HSE06 on r2SCAN+rVV10 geometries predicts that antipolar orthorhombic (Pbca) HfO2 with Gd on 3.12% of the cation sites and Nb on 3.12% of the cation sites (stress-free, one quasi-random Hf30GdNbO64 cell) (remark: not checked against measurements) has a ΔE relative to the polar Pca2_1 phase of -13.0 meV per formula unit.

GGA-PBEsol gives tetragonal (P42/nmc) ZrO2 with Ce on 12.5% of the cation sites, the dopants occupying adjacent cation planes in turn, normal to the b axis of the polar phase (stress-free, Zr28Ce4O64 cell) (remark: the same calculation in r2SCAN+rVV10 missed its lab check) a ΔE relative to the polar Pca2_1 phase of 3.0 meV per formula unit.

r2SCAN+rVV10 gives Hf0.5Zr0.5O2 with the monoclinic P21/c structure and dual cation substitution by Gd (3.12%) and Ta (3.12%) (stress-free, one quasi-random Hf15Zr15GdTaO64 cell) (remark: not checked against measurements) a ΔE relative to the polar Pca2_1 phase of -34.4 meV per formula unit.

r²SCAN gives N-substituted m-phase HfO2 (P21/c) with an anion-site N fraction of 9.38% and a compensating O-vacancy fraction of 4.69% (stress-free, Hf32O55N6 cell) (remark: not checked against measurements) a ΔE relative to the polar Pca2_1 phase of -55.0 meV per formula unit.

GGA-PBEsol gives charge-compensated Cd-doped tetragonal Hf0.5Zr0.5O2 (P42/nmc) with Cd on 3.12% of cation sites and vacancies on 1.56% of O sites (stress-free, one quasi-random Zr16Hf15CdO63 cell) (remark: the same calculation in r2SCAN+rVV10 missed its lab check) a ΔE relative to the polar Pca2_1 phase of 37.1 meV per formula unit.

GGA-PBEsol gives Hf0.5Zr0.5O2 + 6.25 at.% Yb (cation basis), orthorhombic Pbca, antipolar, with 1.56% of O sites empty to balance the dopant charge (stress-free, one quasi-random Hf15Zr15Yb2O63 cell) (remark: not checked against measurements) a ΔE relative to the polar Pca2_1 phase of -10.7 meV per formula unit.

r²SCAN gives ZrO2, antipolar o-phase (Pbca), Sc on 6.25% of cation sites, 1.56% of O sites vacant for charge compensation and another 1.56% of O sites vacant without compensation (stress-free, one quasi-random Zr30Sc2O62 cell) (remark: not checked against measurements) a ΔE relative to the polar Pca2_1 phase of -5.7 meV per formula unit.

r2SCAN+rVV10 gives the tetragonal P42/nmc phase of ZrO2 in which silicon replaces 12.5% of the cations and fills consecutive cation planes normal to the polar phase's a axis one at a time (stress-free, Zr28Si4O64 cell) (remark: this method missed its lab check; the tetragonal cell is distorted, and is tetragonal only on average) a ΔE relative to the polar Pca2_1 phase of -56.5 meV per formula unit.

HSE06 on r2SCAN+rVV10 geometries predicts that antipolar orthorhombic (Pbca) Hf0.5Zr0.5O2 with Y on 18.8% of the cation sites and compensating vacancies on 4.69% of the O sites (stress-free, one quasi-random Hf13Zr13Y6O61 cell) (remark: not checked against measurements; the polar phase is strongly distorted; a more distorted form of the stress-free polar phase is lower; the antipolar phase is strongly distorted; a more distorted form of the stress-free antipolar phase is lower) has a ΔE relative to the polar Pca2_1 phase of -21.8 meV per formula unit.

r2SCAN+rVV10 gives ZrO2 + 3.12 at.% Pb (cation basis), orthorhombic Pbca, antipolar, with 1.56% of O sites empty to balance the dopant charge (stress-free, one quasi-random Zr31PbO63 cell) (remark: not checked against measurements) a ΔE relative to the polar Pca2_1 phase of -10.6 meV per formula unit.

HSE06 on r2SCAN+rVV10 geometries predicts that charge-compensated Dy-doped tetragonal ZrO2 (P42/nmc) with Dy on 6.25% of cation sites and vacancies on 1.56% of O sites (stress-free, one quasi-random Zr30Dy2O63 cell) (remark: the same calculation in r2SCAN+rVV10 missed its lab check) has a ΔE relative to the polar Pca2_1 phase of 4.2 meV per formula unit.

HSE06 on r2SCAN+rVV10 geometries predicts that tetragonal (P42/nmc) ZrO2 with Sc on 3.12% of the cation sites and Nb on 3.12% of the cation sites (stress-free, one quasi-random Zr30ScNbO64 cell) (remark: the same calculation in r2SCAN+rVV10 missed its lab check) has a ΔE relative to the polar Pca2_1 phase of 29.6 meV per formula unit.

HSE06 on r2SCAN+rVV10 geometries predicts that HfO2 + 3.12 at.% Sr (cation basis), orthorhombic Pbca, antipolar, with 1.56% of O sites empty to balance the dopant charge (stress-free, one quasi-random Hf31SrO63 cell) (remark: not checked against measurements) has a ΔE relative to the polar Pca2_1 phase of -14.7 meV per formula unit.

LDA predicts that ZrO2 in the tetragonal P42/nmc phase with 6.25% gallium and 6.25% niobium substitution on the cation sublattice (stress-free, one quasi-random Zr28Ga2Nb2O64 cell) (remark: the same calculation in r2SCAN+rVV10 missed its lab check) has a ΔE relative to the polar Pca2_1 phase of -8.5 meV per formula unit.

r²SCAN gives HfO2 with the monoclinic P21/c structure, Cd acceptors on 3.12% of the cation sublattice, O-site vacancies (1.56%) providing charge compensation (stress-free, one quasi-random Hf31CdO63 cell) (remark: not checked against measurements) a ΔE relative to the polar Pca2_1 phase of -59.6 meV per formula unit.

GGA-PBEsol gives tetragonal (P42/nmc) Hf0.5Zr0.5O2 with Sn on 12.5% of the cation sites (stress-free, one quasi-random Hf14Zr14Sn4O64 cell) (remark: the same calculation in r2SCAN+rVV10 missed its lab check) a ΔE relative to the polar Pca2_1 phase of 40.4 meV per formula unit.

r2SCAN+rVV10 predicts that Hf0.5Zr0.5O2 + 6.25 at.% Y (cation basis), orthorhombic Pbca, antipolar, with 1.56% of O sites empty to balance the dopant charge (stress-free, one quasi-random Hf15Zr15Y2O63 cell) (remark: not checked against measurements) has a ΔE relative to the polar Pca2_1 phase of -12.6 meV per formula unit.

r2SCAN+rVV10 predicts that Hf0.5Zr0.5O2 with the monoclinic P21/c structure, Sr acceptors on 9.38% of the cation sublattice, O-site vacancies (4.69%) providing charge compensation (stress-free, one quasi-random Zr15Hf14Sr3O61 cell) (remark: not checked against measurements) has a ΔE relative to the polar Pca2_1 phase of -16.4 meV per formula unit.

r²SCAN gives tetragonal (P42/nmc) Hf0.5Zr0.5O2 with Y on 6.25% of the cation sites, Ga on 6.25% of the cation sites and compensating vacancies on 3.12% of the O sites (stress-free, one quasi-random Hf14Zr14Y2Ga2O62 cell) (remark: the same calculation in r2SCAN+rVV10 missed its lab check) a ΔE relative to the polar Pca2_1 phase of -20.0 meV per formula unit.

r2SCAN+rVV10 gives antipolar orthorhombic (Pbca) ZrO2 with Sr on 6.25% of the cation sites and compensating vacancies on 3.12% of the O sites, with the dopants filling adjacent cation planes in turn, normal to the polar phase's b axis (stress-free, Zr30Sr2O62 cell) (remark: not checked against measurements) a ΔE relative to the polar Pca2_1 phase of -14.1 meV per formula unit.

GGA-PBEsol gives monoclinic (P21/c) Hf0.5Zr0.5O2 with Al on 3.12% and Ga on 3.12% of cation sites and compensating vacancies on 1.56% of O sites (stress-free, one quasi-random Hf15Zr15AlGaO63 cell) (remark: not checked against measurements) a ΔE relative to the polar Pca2_1 phase of -54.2 meV per formula unit.

r2SCAN+rVV10 predicts that non-polar orthorhombic (Pbcn) HfO2 with La on 3.12% of the cation sites, Al on 3.12% of the cation sites and compensating vacancies on 1.56% of the O sites (stress-free, one quasi-random Hf30LaAlO63 cell) (remark: not checked against measurements) has a ΔE relative to the polar Pca2_1 phase of 66.7 meV per formula unit.

r²SCAN predicts that ZrO2 with the monoclinic P21/c structure, Sr acceptors on 6.25% of the cation sublattice, O-site vacancies (3.12%) providing charge compensation (stress-free, one quasi-random Zr30Sr2O62 cell) (remark: not checked against measurements) has a ΔE relative to the polar Pca2_1 phase of -14.4 meV per formula unit.

r²SCAN predicts that charge-compensated Bi-doped tetragonal ZrO2 (P42/nmc) with Bi on 6.25% of cation sites and vacancies on 1.56% of O sites (stress-free, one quasi-random Zr30Bi2O63 cell) (remark: the same calculation in r2SCAN+rVV10 missed its lab check) has a ΔE relative to the polar Pca2_1 phase of 13.7 meV per formula unit.

HSE06 on r2SCAN+rVV10 geometries gives non-polar orthorhombic (Pbcn) HfO2 with Zr on 50% of the cation sites, with the dopants filling adjacent cation planes in turn, normal to the polar phase's a axis (stress-free, Hf16Zr16O64 cell) (remark: not checked against measurements) a ΔE relative to the polar Pca2_1 phase of 19.2 meV per formula unit.

GGA-PBEsol predicts that ZrO2 + 12.5 at.% In (cation basis), orthorhombic Pbca, antipolar, with 3.12% of O sites empty to balance the dopant charge (stress-free, one quasi-random Zr28In4O62 cell) (remark: not checked against measurements) has a ΔE relative to the polar Pca2_1 phase of -3.7 meV per formula unit.

GGA-PBEsol predicts that ZrO2 with the monoclinic P21/c structure, Er acceptors on 6.25% of the cation sublattice, O-site vacancies (1.56%) providing charge compensation (stress-free, one quasi-random Zr30Er2O63 cell) (remark: not checked against measurements) has a ΔE relative to the polar Pca2_1 phase of -44.8 meV per formula unit.

HSE06 on r2SCAN+rVV10 geometries gives HfO2 in the monoclinic P21/c structure, Sc content 6.25% of cation sites, oxygen-vacancy content 1.56% compensating and 3.12% uncompensated, per oxygen site (stress-free, one quasi-random Hf30Sc2O61 cell) (remark: not checked against measurements) a ΔE relative to the polar Pca2_1 phase of -57.6 meV per formula unit.

r2SCAN+rVV10 predicts that Hf0.5Zr0.5O2 in the monoclinic P21/c structure, Ca content 3.12% of cation sites, oxygen-vacancy content 1.56% compensating and 1.56% uncompensated, per oxygen site (stress-free, one quasi-random Zr16Hf15CaO62 cell) (remark: not checked against measurements) has a ΔE relative to the polar Pca2_1 phase of -24.0 meV per formula unit.

r²SCAN predicts that HfO2 with the monoclinic P21/c structure and dual cation substitution by La (12.5%) and W (6.25%) (stress-free, one quasi-random Hf26La4W2O64 cell) (remark: not checked against measurements; the monoclinic phase is strongly distorted) has a ΔE relative to the polar Pca2_1 phase of -49.3 meV per formula unit.

LDA predicts that HfO2 with the monoclinic P21/c structure, In acceptors on 12.5% of the cation sublattice, O-site vacancies (3.12%) providing charge compensation (stress-free, one quasi-random Hf28In4O62 cell) (remark: not checked against measurements) has a ΔE relative to the polar Pca2_1 phase of -40.5 meV per formula unit.

GGA-PBEsol predicts that antipolar Pbca-ZrO2 with 9.38% of the host cations replaced by aluminum and 9.38% by vanadium (stress-free, one quasi-random Zr26Al3V3O64 cell) (remark: not checked against measurements; the polar phase is strongly distorted) has a ΔE relative to the polar Pca2_1 phase of 37.0 meV per formula unit.